First-principles data

1. wurtzite CdO: PBE+D3(BJ) lowest optical phonon frequency at Γ (imaginary shown as negative) 53.01 1/cm
2. Zn7HgS6Se2 in Cm, monoclinic: SevenNet-l3i5+D3(BJ) (machine-learned potential) lowest optical phonon frequency at Γ (imaginary shown as negative) 25.34 1/cm
3. Sc5AlN6 (scandium aluminum nitride) in R32, rhombohedral: PET-OMAD-S (machine-learned potential) lowest optical phonon frequency at Γ (imaginary shown as negative) 85.80 1/cm
4. K4NaCl5 (potassium sodium chloride) in I4/m, tetragonal, P = 2 GPa: DFT (PBE) lowest optical phonon frequency at Γ (imaginary shown as negative) 68.02 1/cm, mean electronic dielectric constant ε∞ 2.420, n_avg (long-wavelength limit, mean over directions) 1.556, birefringence (ne − no) 0.001
5. 2H-MoTe2 in P63/mmc, +2% biaxial strain in the (0001) plane: DFT-LDA lowest optical phonon frequency at Γ (imaginary shown as negative) 28.28 1/cm
6. AlBNP in P3m1, trigonal, biaxially strained by +2% in the (0001) plane: DFT (PBE) lowest optical phonon frequency at Γ (imaginary shown as negative) 181.0 1/cm
7. In2Y3Al3N8 in Pm: PET-OMat-S (machine-learned potential) lowest optical phonon frequency at Γ (imaginary shown as negative) 82.84 1/cm
8. Zn6GaAl3O12 (zinc gallium aluminum oxide) in Cm, monoclinic: DFT (PBE) lowest optical phonon frequency at Γ (imaginary shown as negative) 60.67 1/cm
9. MoWS2Se2 in P-6m2, hexagonal: r²SCAN+D3(BJ)-ATM lowest optical phonon frequency at Γ (imaginary shown as negative) 23.39 1/cm
10. GaAlAs2 (gallium aluminum arsenide) in P3m1, trigonal, -2.4% (0001) biaxial strain, out-of-plane dimension fixed: DFT (PBEsol) lowest optical phonon frequency at Γ (imaginary shown as negative) 55.33 1/cm
11. ScCu2InO4 (scandium copper indium oxide) in P2/m, monoclinic: DFT (PBE) lowest optical phonon frequency at Γ (imaginary shown as negative) 44.87 1/cm, mean electronic dielectric constant ε∞ 5.604, n_avg (long-wavelength limit, mean over directions) 2.367
12. MnFe7N2 (manganese iron nitride) in P4/mmm, tetragonal: SevenNet-l3i5 (machine-learned potential) lowest optical phonon frequency at Γ (imaginary shown as negative) -62.59 1/cm
13. Bi4KO6I in P6/mmm, hexagonal: DFT-LDA lowest optical phonon frequency at Γ (imaginary shown as negative) -81.82 1/cm
14. CsCl (cesium chloride) in Pm-3m, cubic, biaxially strained by -3% in the (110) plane: PET-OMAD-S (machine-learned potential) lowest optical phonon frequency at Γ (imaginary shown as negative) 84.81 1/cm
15. HfSSe in P3m1, trigonal, biaxially strained by +3% in the (0001) plane: DFT-LDA lowest optical phonon frequency at Γ (imaginary shown as negative) 107.0 1/cm
16. ZnAlC (zinc aluminum carbide) in F-43m, cubic: DFT (PBEsol) lowest optical phonon frequency at Γ (imaginary shown as negative) 191.1 1/cm